We ran MACE-MPA-0 (machine-learned potential) on SnPbSrO4 [Cmcm] and found that its lowest optical phonon at the zone centre (negative if imaginary) is -119.0 cm⁻¹.
We ran GFN1-xTB (tight binding) on Pd7Ta [C2/m] and found that its lowest optical phonon at the zone centre (negative if imaginary) is 82.56 cm⁻¹.